Computed values

| compound | space group | case | method | remark | result |
|---|---|---|---|---|---|
| cubic Ge | Fd-3m | nitrogen at a substitutional germanium site at the extrinsic stacking fault on the (111) plane, charge q = +1, vs. the same site in the bulk crystal | HSE06 on r2SCAN geometries (VASP) | not checked against measurements | site energy (1.2 Å from the fault's middle, in cubic stacking) -0.012 eV; site energy (2.0 Å from the fault's middle, in hexagonal stacking) -0.028 eV; site energy (5.3 Å from the fault's middle, in cubic stacking) -0.027 eV |
| cubic Si | Fd-3m | Zr_Si at the (111) CTB, charge q = 0, vs. the same site in the bulk crystal | r2SCAN (VASP) | not checked against measurements; a lower structure may be missing | site energy (1.2 Å from the fault's middle, in hexagonal stacking) 0.049 eV; site energy (2.0 Å from the fault's middle, in cubic stacking) -0.528 eV; site energy (4.3 Å from the fault's middle, in cubic stacking) 0.012 eV; site energy (5.1 Å from the fault's middle, in cubic stacking) 0.018 eV; site energy (7.5 Å from the fault's middle, in cubic stacking) 0.001 eV |